First-principles data

Calculations on CoFePd2 [Cm] with PBE yield a density of states within about 0.2 eV of the Fermi energy of 0.827 states/eV per atom, an average Fermi velocity of 3.076 10⁵ m/s, a spin polarization P close to the Fermi level of -67.40 % and a largest atomic spin magnetic moment of 2.995 μB.
Calculations on ThAu2 [P6/mmm] (at 3 GPa) with LDA+U yield a density of states within about 0.2 eV of the Fermi energy of 0.605 states/eV per atom.
With r²SCAN, we obtain for V2Ni [Fm-3m] a density of states within about 0.2 eV of the Fermi energy of 1.823 states/eV per atom and an average Fermi velocity of 2.360 10⁵ m/s.
With r²SCAN+SOC, we obtain for Hg2La [P6/mmm] a density of states within about 0.2 eV of the Fermi energy of 0.728 states/eV per atom and an average Fermi velocity of 5.029 10⁵ m/s.
Calculations on MoSi6W2 [C2/m] with PBEsol yield a density of states within about 0.2 eV of the Fermi energy of 0.087 states/eV per atom.
With PBEsol, we obtain for β-SrSi2 [I41/amd] (+3% biaxial strain in the (110) plane) a density of states within about 0.2 eV of the Fermi energy of 0.331 states/eV per atom.
Calculations on Se4SnZn3 [P4/mmm] (on the lattice of SnZn3S4) with rev-vdW-DF2 (remark: doubtful) yield a density of states within about 0.2 eV of the Fermi energy of 0.208 states/eV per atom.
Calculations on Hf4C3N [Pm-3m] with PBEsol yield a density of states within about 0.2 eV of the Fermi energy of 0.180 states/eV per atom.
With r²SCAN, we obtain for CGePb2 [P3m1] a density of states within about 0.2 eV of the Fermi energy of 0.309 states/eV per atom and an average Fermi velocity of 3.771 10⁵ m/s.
With PBE, we obtain for NbO3Sr [P4/mbm] (on the lattice of SrRuO3) a density of states within about 0.2 eV of the Fermi energy of 0.247 states/eV per atom.
Calculations on Ga3Li [Pm-3m] (-1.6% biaxial strain in the (111) plane) with LDA yield a density of states within about 0.2 eV of the Fermi energy of 0.324 states/eV per atom, an elastic strain energy of 1.980 meV per atom and a mean in-plane stress (negative in compression) of -1.516 GPa.
Calculations on BiLaNa2Sb [P4/nmm] with PBEsol (remark: doubtful) yield a density of states within about 0.2 eV of the Fermi energy of 0.176 states/eV per atom.
With PBE, we obtain for LaIr5 [P6/mmm] (on the lattice of LaNi5) a density of states within about 0.2 eV of the Fermi energy of 0.997 states/eV per atom.
Calculations on Fe [Fm-3m] with r²SCAN (remark: doubtful) yield a density of states within about 0.2 eV of the Fermi energy of 1.596 states/eV per atom and an average Fermi velocity of 3.790 10⁵ m/s.
With SCAN, we obtain for CsCl-type AgF (remark: doubtful) a density of states within about 0.2 eV of the Fermi energy of 0.057 states/eV per atom.
With PBE, we obtain for Ag2CuSn [P2_1/m] (-2.4% biaxial strain in the (001) plane) (remark: doubtful: the k-mesh, or the interpolation on it, may be too coarse) a density of states within about 0.2 eV of the Fermi energy of 0.264 states/eV per atom.
Calculations on CHfN2Ti2 [Imm2] (+1% uniaxial strain along [100]) with r²SCAN yield a density of states within about 0.2 eV of the Fermi energy of 0.354 states/eV per atom.
Calculations on WC-type MoP with PBEsol yield a density of states within about 0.2 eV of the Fermi energy of 0.383 states/eV per atom and an average Fermi velocity of 6.318 10⁵ m/s.
Calculations on CHf2N4Zr3 [I4mm] (+2% uniaxial strain along [110]) with PBE yield a density of states within about 0.2 eV of the Fermi energy of 0.310 states/eV per atom, an elastic strain energy of 6.686 meV per atom and a uniaxial stress (+ tensile, − compressive) of 8.689 GPa.
With PBEsol, we obtain for C2CdInLa6 [P4/mmm] a density of states within about 0.2 eV of the Fermi energy of 1.009 states/eV per atom.
With PBE, we obtain for ordered Ta0.75Nb0.25Ru [I4/mmm] (+2.4% uniaxial strain along [001]) a density of states within about 0.2 eV of the Fermi energy of 0.858 states/eV per atom and a uniaxial stress (+ tensile, − compressive) of 4.876 GPa.
With PBE, we obtain for Co2CuNb [P3m1] a density of states within about 0.2 eV of the Fermi energy of 0.892 states/eV per atom, an average Fermi velocity of 3.132 10⁵ m/s, a spin polarization P close to the Fermi level of -47.63 % and a largest atomic spin magnetic moment of 1.698 μB.
With LDA, we obtain for HoB2 [P6/mmm] (remark: doubtful) a density of states within about 0.2 eV of the Fermi energy of 3.510 states/eV per atom and a spin polarization P close to the Fermi level of -91.14 %.
With PBEsol, we obtain for CoNiSi4 [P4/mmm] a density of states within about 0.2 eV of the Fermi energy of 0.186 states/eV per atom.
With PBEsol, we obtain for BiO6Pb2Ta [P4/mmm] a density of states within about 0.2 eV of the Fermi energy of 0.171 states/eV per atom.
In experiments on unstrained LaMnSi2 (TbFeSi2 type, Cmcm), the ordered moment is 2.07 μB (for Mn, neutron diffraction). Calculations on LaMnSi2 [Cmcm] (+3.6% biaxial strain in the (100) plane, other dimensions held) with PBE yield a density of states within about 0.2 eV of the Fermi energy of 0.448 states/eV per atom, a spin polarization P close to the Fermi level of -12.12 %, a largest atomic spin magnetic moment of 2.057 μB and a mean in-plane stress (negative in compression) of 7.127 GPa.
With PBEsol, we obtain for CsHfF3 [Pm-3m] a density of states within about 0.2 eV of the Fermi energy of 0.822 states/eV per atom, a C11 of 132.7 GPa, a C12 of 41.59 GPa and a C44 of -13.81 GPa.
Calculations on O2SiSn2 [I-4m2] with LDA yield a density of states within about 0.2 eV of the Fermi energy of 0.350 states/eV per atom.
Calculations on AgLa2Pb [P4/mmm] (at 6 GPa) with PBE (remark: doubtful: the average over energy may be far from the value at the Fermi level itself, and can even change the other way) yield a density of states within about 0.2 eV of the Fermi energy of 0.848 states/eV per atom.
With WC, we obtain for AlB2-type HfB2 [P6/mmm] a density of states within about 0.2 eV of the Fermi energy of 0.092 states/eV per atom.
Calculations on AlHf [P-6m2] (+2% uniaxial strain along [1-100], other dimensions held) with PBE yield a density of states within about 0.2 eV of the Fermi energy of 1.120 states/eV per atom, an average Fermi velocity of 3.716 10⁵ m/s, an elastic strain energy of 2.933 meV per atom and a uniaxial stress (+ tensile, − compressive) of 2.558 GPa.
As measured, unstrained Au2Mn (tetragonal, I4/mmm) has an ordered moment of 3.04 μB (for Mn, 290 K). Calculations on Au2Mn [I4/mmm] (+0.8% biaxial strain in the (001) plane) with rSCAN yield a density of states within about 0.2 eV of the Fermi energy of 0.328 states/eV per atom, an average Fermi velocity of 8.466 10⁵ m/s, a spin polarization P close to the Fermi level of -16.18 %, a largest atomic spin magnetic moment of 4.118 μB, an elastic strain energy of -0.210 meV per atom and a mean in-plane stress (negative in compression) of 0.818 GPa.